Ti3Ni2Zn3 (P-62m) | LDA | theoretical E<sub>gap</sub>: 0.00 eV
Mg<sub>2</sub>AgBO<sub>4</sub> (I-42m, tetragonal) | HSE12 | theoretical E<sub>gap</sub>: 3.33 eV
ZnSrLiF<sub>6</sub> (P312, trigonal), under biaxial strain of +1.5% in the (0001) plane, other dimensions fixed | MN15-L | density of states within about 0.2 eV of the Fermi energy: 1.033 states/eV per atom
lithium hexafluorotitanate (P-31m, trigonal) | r²SCAN | low-frequency dielectric constant: 10.0
Pd<sub>2</sub>TiHf<sub>3</sub> (P4mm, tetragonal) | WC | density of states within about 0.4 eV of the Fermi energy: 0.718 states/eV per atom
RuCo<sub>3</sub>Sr<sub>8</sub> (Pm-3m, cubic) | r²SCAN (remark: doubtful; without LO-TO splitting) | highest-frequency Γ mode without LO–TO splitting: 133 cm⁻¹
RuSi (P4/nmm) | PBEsol (remark: without LO-TO splitting) | highest-frequency Γ mode without LO–TO splitting: 417 cm⁻¹
K<sub>3</sub>SbTe<sub>3</sub> (R3m, rhombohedral) | PBEsol | stiffness matrix element C13: 10.27 GPa | stiffness matrix element C33: 32.08 GPa | stiffness matrix element C44: 6.91 GPa | Poisson's ratio (Hill): 0.269 | longitudinal acoustic velocity (polycrystalline average): 2.456 km/s | polycrystalline transverse sound velocity: 1.380 km/s
YIrAl4Si2 (P4/mmm) | HSE06 | incompressibility: 112 GPa
Nb8AsP7 (Cmm2), +1.6% biaxial strain in the (010) plane | PBEsol (remark: without LO-TO splitting) | highest-frequency Γ mode without LO–TO splitting: 395 cm⁻¹
Mg2AgInSe4 (I-42m) | PET-OMat-S (machine-learned potential) (remark: without LO-TO splitting) | highest-frequency Γ mode without LO–TO splitting: 265 cm⁻¹
ScAcTeO<sub>6</sub> (P312, trigonal), under uniaxial strain of +1% in the [0001] direction | PBEsol+D3(BJ) | theoretical E<sub>g</sub> (direct): 2.984 eV
Zn<sub>2</sub>SrCs<sub>2</sub>S<sub>4</sub> (C2/m, monoclinic) | optB86b-vdW (remark: doubtful: it includes the strain energy of another functional's geometry) | formation enthalpy: -1.41 eV/atom
3R-gallium(II) selenide, strained +3% in shear between [11-20] and [1-100] | HSE06+D3 (remark: without LO-TO splitting) | highest-frequency Γ mode without LO–TO splitting: 311 cm⁻¹ [measured: unstrained GaSe (γ, R3m): highest zone-centre phonon 307.4 cm⁻¹ (single crystal, 298 K, A1 mode, Raman scattering)]
W2MoPt (Pmmm) | OFR2 | density of states within about 0.2 eV of the Fermi energy: 0.806 states/eV per atom | Fermi-surface average of v<sub>F</sub>: 4.202 10⁵ m/s
Zn<sub>2</sub>Ni<sub>2</sub>NbTi (P-3m1, trigonal) | PBEsol | average volume per atom: 13.1 Å³/atom
TiV2MoO6 (R3), +2.4% biaxial strain in the (11-20) plane | r²SCAN (remark: doubtful) | net magnetization: 0.20 μB/atom
Zn<sub>4</sub>Cd<sub>2</sub>Se<sub>3</sub>Te<sub>3</sub> (P3m1, trigonal) | r²SCAN | formation enthalpy: -0.65 eV/atom
InGaSrS<sub>4</sub> (P4/nbm, tetragonal) | PBEsol | low-frequency dielectric constant: 11.8
Nb2IrZn (P4/mmm) | PBEsol | ρ(300 K): 27.6 micro-ohm cm
Sn<sub>2</sub>Li<sub>2</sub>BrCl<sub>5</sub> (P1, triclinic) | HSEsol | incompressibility: 14 GPa
Ag3AuTeSe (R3), -0.8% biaxial strain in the (0001) plane | revTPSS | average volume per atom: 22.8 Å³/atom
dolomite CaMgC2O6 (R-3), +1% uniaxial strain along [0001] | LDA | strain energy E<sub>s</sub>: 0.272 meV per atom | stress along the uniaxial loading direction (positive for tension): 0.845 GPa
Na2PbHgCl6 (R3), +1.5% uniaxial strain along [1-100] | SOGGA | average high-frequency dielectric constant: 3.860 | static refractive index n(0) averaged over directions: 1.965
WCrMo<sub>4</sub>Ta<sub>2</sub>N<sub>4</sub> (I4mm, tetragonal) | HSE06 | theoretical E<sub>gap</sub>: 0.00 eV
ScAl2N3 (I-4m2), +2% uniaxial strain along [001] | PBEsol | average volume per atom: 11.7 Å³/atom
In<sub>2</sub>ZnTe<sub>2</sub>Se<sub>2</sub> (C2, monoclinic) | SevenNet-0 (machine-learned potential) | shear modulus (VRH average): 11.24 GPa | E<sub>VRH</sub>: 29.34 GPa | Poisson's ratio (Hill): 0.305 | longitudinal acoustic velocity (polycrystalline average): 2.757 km/s | polycrystalline transverse sound velocity: 1.460 km/s | Debye temperature from elastic wave velocities: 153.3 K
In<sub>3</sub>Fe (P4<sub>2</sub>/mnm, tetragonal), lattice parameters set to RuIn<sub>3</sub> values | mBEEF | net magnetization: 0.51 μB/atom
In3Al2GaSb6 (C2/m) | HSE06 (remark: without LO-TO splitting) | highest-frequency Γ mode without LO–TO splitting: 215 cm⁻¹
ZnMg<sub>2</sub>O<sub>3</sub> (P-6m2, hexagonal), +1% (0001) biaxial strain | rigid-ion Morse (force field) | strain energy E<sub>s</sub>: 1.800 meV per atom | mean in-plane stress σ<sub>∥</sub> (positive = tensile): 2.526 GPa
rock-salt SiC (Fm-3m) | PBEsol | density of states within about 0.2 eV of the Fermi energy: 0.149 states/eV per atom | total-energy difference E − E_P63mc: 655.4 meV per atom
Mn2PtGe (P4/mmm), -1.2% uniaxial strain along [100] | WC | net magnetization: 1.56 μB/atom